{"compound": "In3 O6 Sn2 Ti1", "space_group": "No. 12", "method": "DFT-r2SCAN", "remark": "doubtful", "spin polarisation near the Fermi level [%]": -5.65}
{"compound": "VIr3In2", "space_group": "P4/mmm", "method": "DFT-PBEsol", "bulk modulus [GPa]": 221}
{"compound": "V2Sn2S5Se3", "space_group": "Cm", "system": "sheet, 2 layers", "method": "r2SCAN+D3(BJ)", "net moment [μB per atom]": 0.17}
{"compound": "titanium(IV) sulfide", "space_group": "No. 186", "system": "2D form, 1 layer", "method": "rVV10", "ionization potential [eV]": 5.95}
{"compound": "Co1 Pd1 Sb2(10-10) surface", "space_group": "No. 164", "system": "13.7 Å film", "method": "DFT-PBEsol", "density of states within about 0.2 eV of the Fermi level [states/eV per atom]": 0.639}
{"compound": "Cu3 Ga3 Se2 Te4", "space_group": "No. 5", "system": "Ni dopant on a Cu site (site 1 of 3), 1 in 6", "method": "r2SCAN+rVV10", "net spin moment of the cell [μB]": 1, "largest spin moment on one atom [μB]": 0.840}
{"compound": "copper(II) oxide", "space_group": "No. 131", "system": "P dopant on an O site, 25% P", "method": "DFT-HSE06", "density of states within about 0.4 eV of the Fermi level [states/eV per atom]": 0.215}
{"compound": "Cl3 Li2 Tl1", "system": "(010)-oriented film, about 8 Å thick (on the ordered crystal's own axes)", "method": "HISS+SOC", "calculated band gap [eV]": 4.22}
{"compound": "PdNi3B2", "space_group": "Fmm2", "system": "(110) surface, 7.5 Å film", "method": "vdW-DF", "remark": "doubtful: it includes the strain energy of another functional's geometry", "surface energy [J/m²]": 1.54}
{"compound": "TiTaMoIr", "system": "(110) film, about 9 Å thick, with Rh for the outermost Ir", "method": "HISS+SOC", "work function [eV]": 4.67}
{"compound": "Si4 Ta1 W1", "space_group": "No. 12", "system": "neutral Si vacancy (next to 5 Si, 2 Ta and 3 W), 36-atom cell, from the pure elements", "method": "DFT-HSE06", "remark": "doubtful: it includes the strain energy of another functional's geometry", "defect formation energy [eV]": 3.22}
{"compound": "Ga1 Sc3 Zn2", "space_group": "No. 164", "system": "neutral Zn vacancy, 36-atom cell", "method": "r2SCAN+SOC", "density of states within about 0.4 eV of the Fermi level [states/eV per atom]": 0.694}
{"compound": "Be1 Mg1 Se2(110) surface", "space_group": "No. 122", "system": "6.0 Å film", "method": "DFT-HSE06", "ionization potential [eV]": 6.51}
{"compound": "Mo2 Nb1 Se8 W1", "space_group": "No. 8", "method": "optB88-vdW", "density of states within about 0.4 eV of the Fermi level [states/eV per atom]": 0.340}
{"compound": "ordered Mg0.5Cd0.25Hg0.25Te", "space_group": "No. 82", "method": "DFT-r2SCAN", "bulk modulus [GPa]": 39}
{"compound": "ordered Hf0.2Ti0.8C", "space_group": "No. 12", "system": "neutral Ti vacancy (site 1 of 2), 30-atom cell", "method": "DFT-HSE06", "density of states within about 0.4 eV of the Fermi level [states/eV per atom]": 0.205}